According to r²SCAN, cubic ruthenium monosilicide [Pm$\bar{3}$m] (in shear on (112) along [11-1], other stresses relaxed) (remark: past the first instability in r2SCAN) has a minimum eigenvalue of the acoustic tensor at 14% shear strain of 47.7 GPa and a minimum eigenvalue of the acoustic tensor at 21% shear strain of 17.3 GPa.